Computed values

## tetragonal MgCdSn2P4 (space group I-4), hole-type charge carriers
HSE06 + SOC results
absolute Seebeck coefficient S(T = 600 K) at doping level N = 1e+18 cm⁻³: 639 μV K⁻¹
absolute Seebeck coefficient S(T = 600 K) at doping level N = 1e+19 cm⁻³: 442 μV K⁻¹
absolute Seebeck coefficient S(T = 600 K) at doping level N = 1e+20 cm⁻³: 254 μV K⁻¹
absolute Seebeck coefficient S(T = 600 K) at doping level N = 1e+21 cm⁻³: 98 μV K⁻¹

## tetragonal Ca3ZnO4 (space group P4/mmm), negative charge carriers (e⁻)
r²SCAN + SOC results
absolute Seebeck coefficient S(T = 300 K) at doping level N = 1e+18 cm⁻³: -380 μV K⁻¹
absolute Seebeck coefficient S(T = 300 K) at doping level N = 1e+19 cm⁻³: -192 μV K⁻¹
absolute Seebeck coefficient S(T = 300 K) at doping level N = 1e+20 cm⁻³: -59 μV K⁻¹